Calculated properties

According to DD-RSH-CAM with spin-orbit coupling, monoclinic Cs2TeSeS in Cc has a computed DD-RSH-CAM direct–fundamental gap difference E_g,dir − E_g of 0.02 eV.
At the DD-RSH-CAM with spin-orbit coupling level, orthorhombic lithium gallium selenide shows a computed DD-RSH-CAM direct–fundamental gap difference E_g,dir − E_g of 0.00 eV.
At the DD-RSH-CAM with spin-orbit coupling level, Sr-hardystonite (strontium zinc silicate) shows a computed DD-RSH-CAM direct–fundamental gap difference E_g,dir − E_g of 0.42 eV.